Computed values

amorphous InGaZnO4 cooled from the melt at 3 K/ps, Zn atom (bonded to 4 O; 2.39 Å from the defect) at interstitial H (charge -1; as a hydroxyl; nearest metals Ga at 2.4 Å, In at 2.4 Å, Zn at 2.4 Å, In at 2.7 Å and Ga at 3.4 Å) by LAK on r²SCAN geometries (remark: such values missed their lab check; a learned potential made the glass; metals trap two of the electrons, and in HSE06 such forms are almost never as stable as charge +1; includes a lasting rearrangement of the glass) => quadrupole coupling C_Q of ⁶⁷Zn 23.1 MHz
amorphous gallium-zinc oxide (1:5 Ga:Zn), Zn atom (bonded to 5 O; 3.62 Å from the defect) at an O vacancy holding one H (charge -1; as H on metal; the missing O was bonded to 4 Zn; nearest metals Zn at 1.7 Å, Zn at 2.1 Å, Zn at 2.2 Å, Zn at 2.7 Å and Ga at 3.1 Å) by HSE06 on r²SCAN geometries (remark: such values missed their lab check; a learned potential made the glass; it may ionize in a larger cell; metals trap two of the electrons, and in HSE06 such forms are almost never as stable as charge +1; the sign means little, as η is near 1) => quadrupole coupling C_Q of ⁶⁷Zn 21.6 MHz
amorphous indium gallium zinc oxide with an atomic ratio of In:Ga:Zn = 1:1:2, Zn atom (bonded to 4 O; 3.06 Å from the defect) at interstitial H (charge -1; as a hydroxyl; nearest metals Zn at 2.3 Å, Zn at 2.4 Å, In at 2.5 Å, Zn at 2.8 Å and Zn at 3.1 Å) by LAK on r²SCAN geometries (remark: such values missed their lab check; a learned potential made the glass; metals trap two of the electrons, and in HSE06 such forms are almost never as stable as charge +1; the sign means little, as η is near 1) => quadrupole coupling C_Q of ⁶⁷Zn 28.0 MHz
amorphous indium gallium zinc oxide with an atomic ratio of In:Ga:Zn = 1:3:6, Zn atom (bonded to 4 O; 3.69 Å from the defect) at an O vacancy holding two H (charge +2; as one H on metal and a hydroxyl; the missing O was bonded to 1 In, 1 Ga and 2 Zn; nearest metals Ga at 1.9 Å, Zn at 2.0 Å, Zn at 2.2 Å, In at 3.1 Å and Ga at 3.5 Å) by HSE06 on r²SCAN geometries (remark: such values missed their lab check; a learned potential made the glass) => quadrupole coupling C_Q of ⁶⁷Zn 18.6 MHz